DFT results

With DFT-PBE, we obtain for FePtPd₂ [No. 225] a density of electronic states g(E) within roughly 0.2 eV on either side of the Fermi level of 0.760 states/eV per atom, an average v_F of 3.033 10⁵ m/s, a spin polarization P close to the Fermi level of -25.98 % and a highest spin magnetic moment among all atomic sites of 3.358 Bohr magnetons.
With DFT-PBE, we obtain for Dy₃Fe₂Si₃ [No. 63] a ΔH_f of -0.66 eV per atom.
Calculations on MgGaAlSe4 [I-4] (at 4 GPa) with GW (G₀W₀@PBE) yield a calculated lowest direct bandgap of 3.675 eV.
Calculations on InS [No. 186] with PBEsol+D3(BJ) (remark: doubtful) yield a density of electronic states g(E) within roughly 0.2 eV on either side of the Fermi level of 0.505 states/eV per atom and an average v_F of 5.290 10⁵ m/s.
With revPBE+D3(BJ), we obtain for PbCdSSe [No. 160] (at 4 GPa) a cell volume per atom of 22.6 Å^3/atom.
Calculations on YSc₆N₇ [No. 12] (+2% (010) biaxial strain) with DFT-PBE yield a strain energy per atom of 12.51 meV/atom and an avg. in-plane stress (+ = tension) of 8.093 GPa.
Calculations on wurtzite AlN [P63mc] (-2.4% biaxial strain in the (10-10) plane) with DFT-PBE yield an ε(0) of 8.6. Measurements on unstrained AlN (P63mc) find a static permittivity of 9 (approximate).
Calculations on MgTe [No. 186] (uniaxial [112̄0] strain of +3%) with DFT-PBEsol (remark: without LO-TO splitting) yield an ω_max(Γ) of 273 cm⁻¹.
With DFT-HSE06, we obtain for FeAlO3 [R32] (at 4 GPa) a magnetization M of 0.00 μB per atom. When FeAlO3 (orthorhombic, Pna21) at ambient pressure is measured, the saturation moment per atom is 0.08 μB (powder, approximate, spontaneous magnetization per Fe).
With DFT (LDA), we obtain for a 2D form of HfSSe (isotropic in-plane strain of +1%) a CBM depth below vacuum of 5.29 eV.
Calculations on cubic ZnTe (+3.6% (001) biaxial strain) with PET-OMAD-S (machine-learned potential) yield a strain energy per atom of 13.21 meV/atom and an avg. in-plane stress (+ = tension) of 2.005 GPa.
Calculations on TaTe₄ [No. 124] with PET-OMat-S (machine-learned potential) yield a single-crystal elastic constant C44 of 8.37 GPa, a Poisson's ratio (Voigt–Reuss–Hill average) of 0.334, a polycrystalline longitudinal sound velocity of 2.450 km/s, a v_t (polycrystal) of 1.223 km/s and a Debye temperature from elastic wave velocities of 131.5 K.
Calculations on Fe₂Zn₂OF₆ [No. 227] with PBE+U yield a highest spin magnetic moment among all atomic sites of 3.780 Bohr magnetons.
With DFT-PBEsol, we obtain for Pb₃FeN₃ [No. 176] a density of electronic states g(E) within roughly 0.4 eV on either side of the Fermi level of 0.612 states/eV per atom.
With DFT-PBE, we obtain for Ag5CuSn2 [Pmm2] a ΔH_f of 0.02 eV per atom.
With DFT-PBE, we obtain for ScAlN₂ [No. 123] a calculated lowest direct bandgap of 0.675 eV.
Calculations on ScNbGa₄ [No. 22] with DFT-PBEsol yield a calculated energy gap of 0.00 eV.
Calculations on a sheet of In5GaSe6 with GLLB-SC (remark: doubtful) yield a hole effective mass m_h* harmonically averaged over directions of 4.348 mₑ.
With DFT-PBE, we obtain for Ga3AlO6 [Cm] a m_e* of 0.26 mₑ.
Calculations on Zr₂CN [No. 166] ((0001) in-plane biaxial strain of +1%, no out-of-plane cell relaxation) with rev-vdW-DF2 yield a density of electronic states g(E) within roughly 0.2 eV on either side of the Fermi level of 0.258 states/eV per atom and an average v_F of 8.002 10⁵ m/s.
With DFT-PBE, we obtain for Na6Cl5I [Cmmm] (+1.5% biaxial strain in the (001) plane, other dimensions held) a m_e* of 0.37 mₑ.
With PBE0, we obtain for SrAl2TiO6 [R32] (at 6 GPa) a calculated lowest direct bandgap of 4.021 eV.
With DFT-PBE, we obtain for Mn₃Fe₃Sn₂ [No. 187] (+1.5% (0001) biaxial strain) a cell volume per atom of 14.2 Å^3/atom.
Calculations on Ti₄Ir₇Co [No. 12] (at 10 GPa) with DFT-PBEsol yield a density of electronic states g(E) within roughly 0.4 eV on either side of the Fermi level of 1.177 states/eV per atom.
With GLLB-SC, we obtain for a 2D form of GeO a hole effective mass m_h* harmonically averaged over directions of 2.466 mₑ.
Calculations on CrZrN₂Cl [No. 22] (cell parameters taken from VZrN₂Cl) with DFT-PBEsol yield a highest spin magnetic moment among all atomic sites of 2.191 Bohr magnetons.
With DFT-PBE, we obtain for Mn₂Fe₄CdGe [No. 166] a density of electronic states g(E) within roughly 0.2 eV on either side of the Fermi level of 1.409 states/eV per atom, a spin polarization P close to the Fermi level of -7.43 % and a highest spin magnetic moment among all atomic sites of 1.996 Bohr magnetons.
With SevenNet-l3i5 (machine-learned potential), we obtain for LaLuO₃ [No. 156] a cell volume per atom of 14.7 Å^3/atom.
With DFT-PBEsol, we obtain for MnZrO₃ [No. 148] (uniaxial [11̄00] strain of +0.8%) a length of lattice vector a of 5.421 Å, a lattice parameter c of 14.21 Å, a ρ of 5.380 g/cm3, a mean distance to the closest neighbouring atom of 2.052 Å, a shortest Zr–neighbor distance in the first coordination shell of 2.038 Å and a d_max from Zr to its first coordination shell of 2.188 Å.
Calculations on In3PSb2 [I4/mmm] (at 2 GPa) with DFT (LDA) yield a calculated energy gap of 0.00 eV.
Calculations on Mg₄SSe₃ [No. 187] with DFT-r2SCAN yield a softest optical mode frequency at q = 0 (negative if unstable) of 71.92 cm⁻¹, an average high-frequency dielectric constant of 4.482, a n_∞ (orientational average) of 2.117 and a linear birefringence (e-ray index minus o-ray index) of 0.150.
Calculations on alpha-GeTe (-0.8% (0001) biaxial strain) with HSE06@PBE yield a calculated lowest direct bandgap of 0.753 eV.